We ran PBEsol (partly with r²SCAN force constants) + T-matrix and Boltzmann transport on the point defect Liᵢ in 4H-carborundum in P6₃mc (4H polytype, charge +1, no free-carrier scattering, 1e20 defects/cm³, averaged over directions) (remark: the same calculation in r2SCAN missed its lab check on dopants that give free carriers; the defect's scattering is probably a little low) and found that its lattice thermal conductivity κL at 300 K for a boundary mean free path of 20 nm is 27.9 W m-1 K-1, its lattice thermal conductivity κL at 300 K for a boundary mean free path of 100 nm is 72.5 W m-1 K-1 and its lattice thermal conductivity κL at 300 K for a boundary mean free path of 1000 nm is 176 W m-1 K-1.